First-principles data

Task: estimate the PBE result for a two-dimensional structure of SnGe5Te3Se3.
Answer: mean electron effective mass 0.11 electron masses

Task: estimate the PET-OMAD-S (machine-learned potential) result for CaAgIn10 (space group P6/mmm) (remark: without LO-TO splitting).
Answer: highest zone-center phonon frequency 201 cm⁻¹

Q: What does PBE give for Nb2ZrHfO8 (space group P-4m2) (+3% biaxial strain in the (001) plane)?
A: The volume is 11.6 Å³ per atom.

Task: estimate the PET-OMat-S (machine-learned potential) result for Al2GaInSb4 (space group P1) (P1 order with 58% unlike pairs).
Answer: volume 31.6 Å³ per atom

Q: What does PBE give for Zn2SSe (space group R3m)?
A: The formation energy is -0.74 eV per atom.

Q: What does HSE06@PBE give for Ag2BaMgP2O8 (space group P-3m1)?
A: The calculated band gap is 4.05 eV.

Task: estimate the PBEsol+D3(BJ) result for CsBa2PI2 (space group P-6m2).
Answer: volume 40.4 Å³ per atom

Q: What does PBE give for Sc4MnRu6Ge6 (space group Im-3m)?
A: The largest spin moment on one atom is 2.640 μB.